DFT results

- CdAl3N (#221): PBEsol+SOC (remark: doubtful) DOS near EF (about ±0.2 eV) 0.590 states/eV per atom
- MgHgZnS3 (#25): LDA direction-averaged hole mass mh (harmonic mean) 0.370 m₀